DFT results

Si dangling bond (backed by two Ge and one O) with P in place of the Si near the interface of HfO2/SiO2 on Si0.75Ge0.25(001) strained to Si, 0.4 Å into the Si0.75Ge0.25 from interface 4, the lower (001) face of Si0.75Ge0.25 against SiO2 | hybrid DFT (HSE06) (remark: one site in one model; shallow levels aren't counted) | q (E_VBM ≤ EF ≤ E_CBM, Si0.75Ge0.25): 0.00 e